First-principles data

At the r²SCAN level, orthorhombic iron arsenide Fe5As (space group Cmmm, #65) shows a number of electrons in occupied 3d states per Fe atom of 6.8, a centre of gravity of the occupied Fe 3d states with respect to the Fermi energy of -2.69 eV, a number of electrons in occupied 4s states per As atom of 1.7, a centre of gravity of the occupied As 4s states with respect to the Fermi energy of -12.43 eV, a number of electrons in occupied 4p states per As atom of 3.9 and a centre of gravity of the occupied As 4p states with respect to the Fermi energy of -5.27 eV. According to r²SCAN, cubic HfZrMoCu intermetallic (space group F-43m, #216) has a number of electrons in occupied 5d states per Hf atom of 3.0, a centre of gravity of the occupied Hf 5d states with respect to the Fermi energy of -2.05 eV, a number of electrons in occupied 4d states per Zr atom of 3.1, a centre of gravity of the occupied Zr 4d states with respect to the Fermi energy of -2.08 eV, a number of electrons in occupied 4d states per Mo atom of 5.6 and a centre of gravity of the occupied Mo 4d states with respect to the Fermi energy of -1.57 eV. At the r²SCAN+rVV10 level, Cs2Pt3USe6 (space group Fmmm) shows a number of electrons in occupied 5p states per Cs atom of 6.0, an occupied Cs 5p band center relative to the valence band maximum of -8.80 eV, a number of electrons in occupied 5d states per Pt atom of 8.7, an occupied Pt 5d band center relative to the valence band maximum of -2.97 eV, a number of electrons in occupied 6d states per U atom of 2.5 and a number of electrons in occupied 5f states per U atom of 2.9. At the r²SCAN level, δ-Ti3Hg (space group Pm-3m) shows a number of electrons in occupied 3d states per Ti atom of 3.0, a centre of gravity of the occupied Ti 3d states with respect to the Fermi energy of -1.23 eV, a number of electrons in occupied 5d states per Hg atom of 9.8 and a centre of gravity of the occupied Hg 5d states with respect to the Fermi energy of -7.76 eV. According to r²SCAN, BaIrAgGe (space group P4/nmm) has a number of electrons in occupied 4s states per Ge atom of 1.6, a centre of gravity of the occupied Ge 4s states with respect to the Fermi energy of -9.02 eV, a number of electrons in occupied 4p states per Ge atom of 3.2 and a centre of gravity of the occupied Ge 4p states with respect to the Fermi energy of -3.49 eV. According to r²SCAN, monoclinic Ba8Pd3Pt2 intermetallic (space group C2/m, #12) has a number of electrons in occupied 5p states per Ba atom of 6.0, a centre of gravity of the occupied Ba 5p states with respect to the Fermi energy of -14.07 eV, a number of electrons in occupied 4d states per Pd atom of 9.7, a centre of gravity of the occupied Pd 4d states with respect to the Fermi energy of -2.73 eV, a number of electrons in occupied 5d states per Pt atom of 9.5 and a centre of gravity of the occupied Pt 5d states with respect to the Fermi energy of -2.76 eV. At the r²SCAN level, cubic HfCoRhSn intermetallic (space group F-43m, #216) shows a number of electrons in occupied 5s states per Sn atom of 1.3, a centre of gravity of the occupied Sn 5s states with respect to the Fermi energy of -9.08 eV, a number of electrons in occupied 5p states per Sn atom of 3.0 and a centre of gravity of the occupied Sn 5p states with respect to the Fermi energy of -4.21 eV. According to r²SCAN, Zr5NbC6 (space group C2/m) has a number of electrons in occupied 4d states per Zr atom of 2.8, a number of electrons in occupied 4d states per Nb atom of 3.7, a number of electrons in occupied 2p states per C atom of 3.3 and a centre of gravity of the occupied C 2p states with respect to the Fermi energy of -3.12 eV. According to r²SCAN, rhombohedral CaLa2Sc intermetallic (space group R-3m, #166) has a number of electrons in occupied 5d states per La atom of 2.6, a centre of gravity of the occupied La 5d states with respect to the Fermi energy of -0.91 eV, a number of electrons in occupied 4f states per La atom of 0.1, a centre of gravity of the occupied La 4f states with respect to the Fermi energy of -0.53 eV, a number of electrons in occupied 3d states per Sc atom of 1.6 and a centre of gravity of the occupied Sc 3d states with respect to the Fermi energy of -0.72 eV. According to r²SCAN, shandite-type Pb2Pd3S2 has a number of electrons in occupied 3p states per S atom of 4.5 and a centre of gravity of the occupied S 3p states with respect to the Fermi energy of -3.74 eV. At the r²SCAN+rVV10 level, CaMn8S16 (space group P-3m1) shows a number of electrons in occupied 3d states per Mn atom of 5.2, a centre of gravity of the occupied Mn 3d states with respect to the Fermi energy of -4.07 eV, a number of electrons in occupied 3p states per S atom of 4.6 and a centre of gravity of the occupied S 3p states with respect to the Fermi energy of -3.72 eV. At the r²SCAN+rVV10 level, monoclinic indium thorium chloride In2ThCl6 (space group P2_1/c, #14) shows a number of electrons in occupied 5s states per In atom of 1.9, an occupied In 5s band center relative to the valence band maximum of -1.71 eV, a number of electrons in occupied 5p states per In atom of 0.7, a number of electrons in occupied 6d states per Th atom of 2.0, a number of electrons in occupied 5f states per Th atom of 0.6 and an occupied Th 5f band center relative to the valence band maximum of -2.17 eV. At the r²SCAN level, rhombohedral rubidium uranium technetium oxide Rb2U3TcO12 (space group R-3m, #166) shows a number of electrons in occupied 4p states per Rb atom of 6.0, an occupied Rb 4p band center relative to the valence band maximum of -10.74 eV, a number of electrons in occupied 6d states per U atom of 1.7, an occupied U 6d band center relative to the valence band maximum of -4.38 eV, a number of electrons in occupied 5f states per U atom of 2.4 and an occupied U 5f band center relative to the valence band maximum of -3.06 eV. According to r²SCAN, monoclinic iridium platinum boride IrPtB (space group P2_1/m, #11) has a number of electrons in occupied 5d states per Ir atom of 7.8, a centre of gravity of the occupied Ir 5d states with respect to the Fermi energy of -3.70 eV, a number of electrons in occupied 5d states per Pt atom of 8.8, a centre of gravity of the occupied Pt 5d states with respect to the Fermi energy of -4.25 eV, a number of electrons in occupied 2p states per B atom of 2.4 and a centre of gravity of the occupied B 2p states with respect to the Fermi energy of -5.68 eV. According to r²SCAN, thortveitite-type Ge2O7Sc2 (space group C2/m, #12) has a number of electrons in occupied 2p states per O atom of 5.0 and an occupied O 2p band center relative to the valence band maximum of -1.94 eV. At the r²SCAN+rVV10 level, monoclinic C4H6DyFO6 (space group C2/m, #12) shows a number of electrons in occupied 2p states per O atom of 4.7, an occupied O 2p band center relative to the valence band maximum of -2.94 eV, a number of electrons in occupied 2p states per F atom of 5.6 and an occupied F 2p band center relative to the valence band maximum of -2.65 eV.